Calculated properties

Calculations on a neutral carbon vacancy (next to 4 Nb and 2 Ti) in Ti₃Nb₃C₂N₄ (#6) (supercell size: 24 atoms, reference: pure elements) with r²SCAN (remark: doubtful: it includes the strain energy of another functional's geometry) yield a defect formation enthalpy ΔHf of 0.56 eV.
Calculations on a neutral titanium vacancy (next to 8 Ni and 6 Ti) in Ti₃MoNi₂ (#123) (supercell size: 24 atoms, reference: pure elements) with LDA (remark: doubtful: it includes the strain energy of another functional's geometry) yield a defect formation enthalpy ΔHf of 2.85 eV.
With r²SCAN, we obtain for neutral antisite yttrium on the calcium sublattice (site 1 of 2) in SrCa₂YSe₄ (#10) (supercell size: 32 atoms, reference: pure elements) a defect formation enthalpy ΔHf of 0.72 eV.
Calculations on a neutral Se vacancy in Y2CuSe (P21/m) (32-atom cell, from the pure elements) with HSE06 (remark: doubtful: it includes the strain energy of another functional's geometry) yield a defect formation enthalpy ΔHf of 4.44 eV.
Calculations on a neutral H interstitial in Rb3KZn2Ge2 (Pm) (32-atom cell, from the pure elements) with PET-OMat-S (machine-learned potential) yield a defect formation enthalpy ΔHf of 0.18 eV.
With r2SCAN+D3(BJ), we obtain for a neutral Se vacancy (site 4 of 6) in HfPt3S2Se6 (Cm) (24-atom cell, from the pure elements) a defect formation enthalpy ΔHf of 2.22 eV.
Calculations on a neutral tungsten self-interstitial in Cs₂WClBr₅ (#107) (supercell size: 36 atoms, reference: pure elements) with optPBE-vdW (remark: doubtful: it includes the strain energy of another functional's geometry) yield a defect formation enthalpy ΔHf of 2.87 eV.
With MACE-MPA-0 (machine-learned potential), we obtain for neutral antisite silicon on the nickel sublattice (next to 8 Ni and 4 Si) in Ni₅Ga₂Si (#139) (supercell size: 32 atoms, reference: pure elements) a defect formation enthalpy ΔHf of -0.47 eV.